HSE06 predicts that Ga1 Sc3 Se4 Te2 [C2, #5] (remark: doubtful: it includes the strain energy of another functional's geometry) has a ΔH_mix relative to Sc₂Se₂Te (Immm) and Ga₂Se₂Te (Immm) of 43.05 meV atom⁻¹.

HSE12s gives ScGaSe2Te [Imm2] (remark: doubtful: it includes the strain energy of another functional's geometry) a ΔH_mix relative to Sc₂Se₂Te (Immm) and Ga₂Se₂Te (Immm) of 67.99 meV atom⁻¹.

PET-OMAD-S (machine-learned potential) predicts that Ga3 Sc1 Se4 Te2 [C2, #5] (remark: doubtful: the cell and its end members may not have kept one structure) has a ΔH_mix relative to Sc₂Se₂Te (Immm) and Ga₂Se₂Te (Immm) of 52.40 meV atom⁻¹.